First-principles data

Rb2Mn2O11Se2 [R3, #146] was studied in r²SCAN+U, where its ρ_calc equals 3.69 g/cm³ and its E_compound − E_competing phases equals 187 meV/atom.
Cr3CN [Cmcm, #63] was studied in r2SCAN meta-GGA (remark: the magnetic order is undecided), where its net spin moment equals 0.58 μ_B/atom.
Pt2LuSi [Pnma, #62] was studied in r2SCAN meta-GGA, where its ρ_calc equals 14.63 g/cm³, its E_compound − E_competing phases equals -21 meV/atom, its cohesive energy equals 6.33 eV atom⁻¹ and its DOS(EF) equals 0.34 per eV per atom.
Within r²SCAN+U, RhBO3 [R-3c] is found to have a ρ_calc of 5.96 g/cm³ and an E_compound − E_competing phases of -39 meV/atom.
Within r²SCAN+U, WMnI5 [Ama2, #40] is found to have an E_f of -0.47 eV atom⁻¹.
Within r2SCAN meta-GGA, CrAl [Pm-3m] is found to have a site magnetic moment (max.) of 3.30 Bohr magnetons, a net magnetization of 0.00 T, a magnitude of the spin polarization at the Fermi level of 0.0 % and an E(lowest non-FM order) − E(FM) of -177 meV per magnetic atom.
TlSi2BTe6 [P1, #1] was studied in r²SCAN+rVV10, where its volume per atom equals 30.5 Å³/atom.
Mg3BiN [Pm-3m] was studied in r2SCAN meta-GGA, where its shear modulus μ equals 62 GPa and its modulus of elasticity equals 148 GPa.